Simulation summary

| Compound | Space group | Case | Functional | Remark | M_tot per cell [μ_B] | Maximum spin magnetic moment on a single atom [μ_B] |
|---|---|---|---|---|---|---|
| KLuO2 (potassium lutetium oxide) | R-3m, no. 166 | neutral antisite Lu on the K sublattice, 28 atoms/cell | DFT (PBEsol) | doubtful | 0.148 | 0.032 |